Calculated properties

At the r2SCAN level, Si (111) contacted by ZrPd3 shows a specific interface energy γi of 0.75 J/m².
At the r²SCAN with HSE06 band edges level, O-terminated diamond (001) contacted by TiAl3 (remark: this method failed its lab check) shows an n-type Schottky barrier height of 2.81 eV and a p-type Schottky barrier height of 2.49 eV.
According to r²SCAN+rVV10 with HSE06 band edges, P-4m2 Ga2AsP(100) [zincblende (110)] on I41/amd ScVO4(101) has an Ev(Ga2AsP) - Ev(ScVO4) of 2.94 eV and an Ec(Ga2AsP) - Ec(ScVO4) of 0.57 eV.
According to r²SCAN+rVV10 with HSE06 band edges, a GaS/GeH van der Waals heterostructure has an Ec(GaS) - Ec(GeH) of -0.359 eV.
According to r2SCAN, largely disordered RuTl in contact with a-Al2O3, interfacial oxygen 7 nm⁻² (remark: a learned potential made the glass; this method failed its lab check) has a WF_eff of 5.252 eV.
According to r²SCAN+rVV10, Fm-3m Co2MnGa(110) on P42/mnm SnO2(100) (remark: this method failed a lab check: work of separation) has a work of interfacial separation of 2.20 J/m².
According to r²SCAN+rVV10 with HSE06 band edges, Im-3m Fe(110) on I-42d CdSnAs2(110) (remark: this method failed a lab check: a barrier's change between two metals on one substrate) has an n-type Schottky barrier height of -0.46 eV and a p-type Schottky barrier height of 0.65 eV.
At the r2SCAN level, crystalline Rh3Pt in contact with a-HfO2, interfacial oxygen 7 nm⁻² (remark: a learned potential made the glass; this method failed its lab check) shows a WF_eff of 6.063 eV.
At the r²SCAN+rVV10 with HSE06 band edges level, a cubic ThN (111) contact to hexagonal MoTe2 (0001) (remark: this method failed a lab check: a barrier's change between two metals on one substrate) shows an n-type Schottky barrier height of 0.28 eV and a p-type Schottky barrier height of 0.93 eV.
At the r²SCAN+rVV10 with HSE06 band edges level, an ε-GaSe (0001)/hexagonal WS2 (0001) stack shows an Ev(GaSe) - Ev(WS2) of 0.03 eV and an Ec(GaSe) - Ec(WS2) of 0.31 eV.
According to r²SCAN+rVV10, a film of hexagonal AuSn (10-10) on cubic CdS (110) (remark: this method failed a lab check: work of separation) has a work of interfacial separation of 0.96 J/m².
At the HSE06 + spin-orbit coupling level, the junction between InP and Ga0.125In0.875As grown on InP(001) shows an Ec(In0.875Ga0.125As) - Ec(InP) of -0.461 eV, an Ev(InP) - Ev(In0.875Ga0.125As) of -0.553 eV, a calculated bandgap of InP of 1.384 eV and a calculated bandgap of Ga0.125In0.875As of 0.369 eV.
According to r²SCAN with hybrid band edges, a-Al2Ca2O5 on top of 4H-SiC (remark: a learned potential made the glass; this method failed a lab check: barrier for electrons) has a conduction band offset (Al2Ca2O5 minus 4H-SiC) of 1.033 eV.
At the r²SCAN+rVV10 with HSE06 band edges level, P63/mmc NiSb(10-10) on I-42d CuGaS2(110) (remark: this method failed a lab check: a barrier's change between two metals on one substrate) shows an n-type Schottky barrier height of 1.18 eV and a p-type Schottky barrier height of 1.00 eV.
According to r²SCAN+rVV10, P6/mmm YCo5(11-21) on Im-3m W(100) has a work of interfacial separation of 5.23 J/m², a shortest distance across the interface of 2.34 Å and a contact potential difference of -0.42 eV.
At the r²SCAN+rVV10 level, a film of bcc K (100) on monoclinic YTaO4 (001) (remark: this method failed a lab check: work of separation) shows a work of interfacial separation of 0.43 J/m².
According to r2SCAN, Zr3Sr in contact with a-Al2O3 (remark: a learned potential made the glass) has a work function of the separated electrode of 2.511 eV and a work of separation W_sep without relaxation of 2.265 J/m².
According to r²SCAN with HSE06 band edges, crystalline Nb3Be in contact with a-HfO2 (remark: a learned potential made the glass; doubtful) has a p-type Schottky barrier height of 4.149 eV.
At the HSE06 + spin-orbit coupling level, the junction between MgTe0.875S0.125 and CdTe0.3125Se0.6875 grown on MgS0.1875Te0.8125(001) shows an Ec(CdSe0.6875Te0.3125) - Ec(MgS0.125Te0.875) of -1.425 eV, an Ev(MgS0.125Te0.875) - Ev(CdSe0.6875Te0.3125) of -0.261 eV, a calculated bandgap of MgTe0.875S0.125 of 2.801 eV and a calculated bandgap of CdTe0.3125Se0.6875 of 1.114 eV.
According to r2SCAN, Ge (111) contacted by Hf3Ge2 has a specific interface energy γi of 0.99 J/m².
At the r2SCAN level, diamond (110) contacted by Nb3Au shows a specific interface energy γi of 3.19 J/m².
At the r2SCAN level, Ge (111) contacted by HfRu shows a specific interface energy γi of 1.21 J/m².
According to r²SCAN+rVV10 with HSE06 band edges, MoS2 on MoTe2 (remark: this method failed a lab check: barrier for holes) has an Ev(MoTe2) - Ev(MoS2) of 1.097 eV.
According to r²SCAN+rVV10, a film of L12 Ni3Si (111) on hexagonal MnTe (0001) (remark: this method failed a lab check: work of separation) has a work of interfacial separation of 1.65 J/m².
According to r²SCAN+rVV10 with HSE06 band edges, the zabuyelite-type Li2CO3 (001)/Pt3Sn (111) interface has an n-type Schottky barrier height of 4.42 eV.
At the r²SCAN+rVV10 level, the C (0001) (graphite type)/Cr (110) interface (remark: this method failed its lab check) shows a work of separation (WoS) of 0.84 J/m², an adhesion energy Wad (capped at twice the metal's surface energy) of 0.84 J/m² and a θc of 137 °.
According to r2SCAN, crystalline Ta3ZrN4 in contact with a-HfO2, interfacial oxygen 2 nm⁻² (remark: a learned potential made the glass; this method failed its lab check) has a WF_eff of 4.984 eV.
According to r²SCAN+rVV10, the Au (111)/1L MoSi2N4 contact has an ideal work of separation (unrelaxed) of 0.490 J/m², a vertical distance between the monolayer and the surface of 3.176 Å, a WF of the contact of 5.316 eV and a change in vacuum level upon adsorption of the 2D material of -0.988 eV.
At the r²SCAN+rVV10 level, a film of cubic RbI (100) on rhombohedral Ga2O3 (01-12) shows a work of interfacial separation of 0.57 J/m², a shortest distance across the interface of 2.84 Å and a dipole potential step across the interface of -1.21 eV.
According to r²SCAN with HSE06 band edges, Al3Ti in contact with a-Al2O3 (remark: a learned potential made the glass; doubtful) has a p-type Schottky barrier height of 4.581 eV.
At the r²SCAN with hybrid band edges level, a-Sc0.8Y0.2O1.5 on top of GaN (remark: a learned potential made the glass) shows a valence band offset (barrier for holes from GaN into Sc0.8Y0.2O1.5) of 1.034 eV.
At the r2SCAN level, GaN (10-10) contacted by ErAs shows a specific interface energy γi of 1.07 J/m².